Simulation summary

[r2SCAN-D4//ωB97X-D3(BJ)] gas-phase dissociative ionization e⁻ + AlMe(NMe3) → Al(NMe3) + CH3⁺ + 2 e⁻ (remark: not checked against measurements): thermodynamic threshold energy at 0 K = 12.86 eV
[HSE06 at r2SCAN's lattice] InGaZnO4 (P2/m), Al on Zn's site next to interstitial O, Ga and Zn ordered in rows, charge -1, C1 symmetry (remark: further local modes may be missing): average distance between the defect Al and its 2 neighbouring O atoms in a supercell of 84 lattice sites sampled at a single k-point = 1.771 Å
[ωB97M-V//ωB97X-D3(BJ)] gas-phase dissociation AlMe2(CH2Ph)⁻ → AlMe(CH2Ph)⁻ + CH3 (remark: not checked against measurements): dissociation energy (T = 0 K) = 2.48 eV
[r²SCAN] single Cl atom inserted into amorphous Ta4N5, in one cell, at the most stable site, with nearby atoms Ta 2.38, Ta 2.45, Ta 2.48, N 2.68 Å away, without zero-point energy (remark: not checked against measurements; a most stable site has a host atom moved to another place, and a lower one may have been missed; a learned potential made the glass): dissolution energy per atom from gaseous Cl2 at the most stable site = -0.95 eV
[harmonic transition-state theory on r2SCAN+rVV10//rev-vdW-DF2] reaction AlH(iPr-amd)* → AlH* + iPr-amd* on Co(0001), iPr-amd: N,N'-diisopropylacetamidinate (remark: the same calculation in rev-vdW-DF2 missed its lab check on barriers; its magnetic state may differ from rev-vdW-DF2's): log₁₀ of the forward rate constant k_f (s⁻¹) at 200 °C = 9.5, log₁₀ of the forward rate constant k_f (s⁻¹) at 300 °C = 10.1, log₁₀ of the forward rate constant k_f (s⁻¹) at 400 °C = 10.5, log10 of the backward rate constant in site⁻¹ s⁻¹ at 300 °C and unit coverages = 6.4
[transition-state theory on optB88-vdW//r2SCAN+rVV10] amorphous HfO2 with 6.7 OH per nm², reaction O-H* + HfI4 → O-HfI3* + HI at a full inhibitor layer of (dimethylamino)trimethylsilane (bound by SiMe3(NMe2) + H* → SiC3H9* + C2H7N; 2.5 per nm²), less one molecule per cell,, 1.19 nm² cell, gas at 10 Pa (remark: not checked against measurements; a higher saddle may lie on the way; a lower path may exist; from a constrained structure, not a true saddle; one patch of a glass that a learned potential made; the rate leaves out the wait in a deeper state, so may be far too fast; the top may be a constrained point on the way into the layer; with estimated vibrations): activation energy for reaction out of the adsorbed state from the Arrhenius equation at 250 °C = 0.67 eV, log10(k/s⁻¹) from the adsorbed state at 250 °C = 7.0, log10(k_−1/s⁻¹) for the reverse step at 250 °C = -1.2, log10 of the reactive sticking probability at 250 °C = -0.8
[rev-vdW-DF2] Al/Ni-terminated NiAl(110) with adsorbed SiN: q_Bader(ads) = -1.28 e, work function change upon adsorption at one adsorbate per 0.94 nm² = -0.05 eV, highest-frequency harmonic mode of the adsorbate = 746 1/cm
[PW6B95-D3(BJ)//ωB97X-D3(BJ)] pre-reactive complex in the gas-phase reaction of HfI4 with HOSiH2OSiH2OH to give Hf(OSiH2OSiH2OH)I3 and HI, singlet; second reactant: a molecular model of a pair of neighbouring silanols; surface modeled: silica (remark: not checked against measurements): enthalpy relative to the separated reactants at 298 K = -119.7 kJ mol⁻¹